InGaZnO4 (R3m) with Al on 4% of the Ga sites (4.9×10²⁰ cm⁻³) (crystal with Ga and Zn in separate layers, periodic array of neutral dopants, at the undoped r2SCAN lattice, no spin-orbit coupling) was studied in r²SCAN (remark: not checked against measurements), where its EV(doped) − EV(undoped) with the host cores aligned equals -0.004 eV, its unfolded weight at the valence band edge Ev equals 100 %, its fraction of the valence band edge state on aluminum equals 0.0 %, its ΔE_CBM (doped minus undoped, host cores aligned) equals 0.017 eV, its band-unfolding weight of the CBM state equals 100 % and its Al character of the CBM equals 0.3 %.

Within transition-state theory on r2SCAN+rVV10, one H2O molecule in methyl-terminated OSG (SiCOH) with Me/Si = 1.0 (Si₂₂C₂₂O₃₃H₆₆ cell) (one amorphous cell, at the diffusion path's bottleneck, nearest atom 1.9 Å from its center in the gas-free matrix, minimum penetrant–matrix distance H–H 1.97 Å) (remark: not checked against measurements; the glass is a bond-switching model; may hold only below about 10^4 Pa; a lower path may be missing; uncertain by an order of magnitude or more; a real film may be far more permeable) is found to have a common logarithm of that cell's permeation coefficient in mol/(m s Pa) for a dilute gas at 25 °C of -11.6.